tetragonal HfTiTc (I4mm) was studied in r2SCAN, where its V/N equals 18 A^3/atom. Within r2SCAN, tetragonal NdPaO4 (P4/mmm) (remark: without LO-TO splitting) is found to have a highest Γ-point phonon frequency of 621 1/cm. Within r²SCAN+rVV10, LiCaP (P63/mmc) (remark: without LO-TO splitting) is found to have a highest Γ-point phonon frequency of 470 1/cm. hexagonal CaGaSi (P-6m2) was studied in r²SCAN+rVV10, where its density ρ equals 3.61 g cm⁻³, its decomposition energy ΔE_d (compound minus competing phases) equals 0 meV atom⁻¹, its cohesive energy (E_coh) equals 3.90 eV/atom and its density of states at the Fermi level equals 0.28 per eV per atom. Within r²SCAN+rVV10, tetragonal K2BaBr4 (I-42d) is found to have a V/N of 33 A^3/atom. Within r2SCAN, NaN3 (P6/mmm) is found to have a density ρ of 1.45 g cm⁻³, a decomposition energy ΔE_d (compound minus competing phases) of 33 meV atom⁻¹, a cohesive energy (E_coh) of 3.96 eV/atom and a density of states at the Fermi level of 0.62 per eV per atom. In experiments on NaN3 (F5_1, trigonal, R-3m), the density is 1.846 g/cm³. cubic SrBi3 (Pm-3m) was studied in r²SCAN, for the best-conducting or the mean polarisation, where its lowest plasmon energy (best-conducting or mean polarization) equals 12.43 eV. Within r²SCAN+rVV10, from the optical spectrum, hexagonal BaCu2Ga (P6_3/mmc) is found to have a free-carrier plasma energy of 5.13 eV. La2Zr3O9 (P-3c1) was studied in r2SCAN, where its density ρ equals 5.63 g cm⁻³ and its cohesive energy (E_coh) equals 7.30 eV/atom. tetragonal CeRuPN (P4/nmm) was studied in r2SCAN, where its V/N equals 16 A^3/atom. rhombohedral Ba2CuSbF2 (R3m) was studied in HSE06, where its calculated direct band gap equals 0.88 eV. Within r²SCAN+rVV10, hexagonal RbScO2 (P6_3/mmc) is found to have an enthalpy of formation of -3.0 eV/atom. Within Boltzmann equation in PET-MAD, on a structure that the potential relaxed and DFT didn't, tetragonal Rb2LiSeBr (P4/nmm) (temperature: 300) is found to have an isotropic average of the lattice thermal conductivity κ_l at 300 K from MLP-based BTE calculations of 1.10 W/(m K), a phonon thermal conductivity in the direction of highest conductivity at 300 K from Boltzmann transport calculations with an ML potential of 1.50 W/(m K), a phonon thermal conductivity κ_ph in the direction where it is lowest, from the Boltzmann equation with an ML potential at 300 K of 0.29 W/(m K), an anisotropy factor κ_lat(max)/κ_lat(min) at T = 300 K from the BTE with MLIP force constants of 5.17, an isotopically pure mean κ_L at 300 K (MLIP, BTE) of 1.10 W/(m K) and a mean ratio of phonon linewidth to phonon frequency at 300 K from the Boltzmann equation with MLIP force constants of 5.7 %. Within r²SCAN+rVV10 with independent particles and r²SCAN+rVV10's gap, at long wavelengths, rhombohedral Cd2SI2 (R-3m) is found to have a static birefringence Δn (IPA) of 0.012 and a static refractive index in the independent-particle approximation of 2.53. tetragonal ScNi2Si2 (I4/mmm) was studied in anisotropic Eliashberg theory in PBEsol, where its critical temperature within the anisotropic Migdal–Eliashberg formalism equals 0.2 K. Within PBEsol, at 300 K with vibrations, TbRhSi3 (I4mm) is found to have a V(300 K) from PBEsol including phonons of 16.79 A^3/atom. rhombohedral ordered Mg0.5Zn0.5SiO3 (R-3) was studied in HSE06, where its calculated direct band gap equals 5.95 eV. tetragonal LiBiSe2 (I4_1/amd) was studied in r²SCAN with spin-orbit coupling, where its E_inv (r2SCAN, negative for inverted bands) equals 0.31 eV. rhombohedral CdGeP2S6 (R3) was studied in r²SCAN+D4, where its total magnetic moment per atom equals 0.0 Bohr magnetons per atom. Within PBE, Y2MgGe2 (P4/mbm) is found to have a total magnetic moment per atom of 0.0 Bohr magnetons per atom. Within vdW-DF3-opt2, rhombohedral Lu2OsI2 (R-3m) is found to have an enthalpy of formation of -0.6 eV/atom. Cu3VTe3S (R3m) was studied in r2SCAN, where its total magnetic moment per atom equals 0.0 Bohr magnetons per atom. tetragonal Ir3Si (I4/mcm) was studied in linear response in PBEsol, where its electron-phonon interaction constant λ equals 0.48. Within r2SCAN, orthorhombic Nb2IrPt2Sn3 (Imm2) is found to have a total magnetic moment per atom of 0.0 Bohr magnetons per atom.